Computed values

| formula | symmetry | functional | remark | result |
|---|---|---|---|---|
| Ge₅SnS₅Te | #156 | MACE-MPA-0 (machine-learned potential) | doubtful: it relaxed to a cell whose proportions differ from the given one's by over 8% | G_VRH 8.69 GPa; Hill-averaged Young's modulus 22.47 GPa; C11 45.14 GPa; C12 26.36 GPa; C13 18.56 GPa; C33 13.11 GPa |
| Al₅NP₄ | #44 | PET-MAD-S 1.6 (machine-learned potential) | - | G_VRH 58.50 GPa; Hill-averaged Young's modulus 145.5 GPa; polycrystalline Poisson's ratio ν (Hill average) 0.244; empirically estimated Vickers hardness 8.833 GPa; aggregate compressional wave velocity V_P 8.304 km/s; v_t (polycrystal) 4.833 km/s |